CeCdCuO₄ (space group I4mm) (+1.5% uniaxial deformation along [110]) was studied in r2SCAN, where its average lateral strain equals -0.397 %. ZrHfN₂ (space group P4/mmm) (fixed ZrTiN₂ cell) was studied in PET-OMat-S (machine-learned potential), where its compression modulus equals 353 GPa. Within PBE, NbW (space group I4₁/amd) (biaxially strained by -2% in the (110) plane) is found to have an electronic density of states at the Fermi level N(EF) of 0.645 states/eV per atom, a strain energy per atom of 14.49 meV/atom and an average in-plane stress (tensile positive) of -7.085 GPa. Within GFN1-xTB (tight binding), zinc blende SiGe is found to have a cell volume per atom of 23 Å³/atom.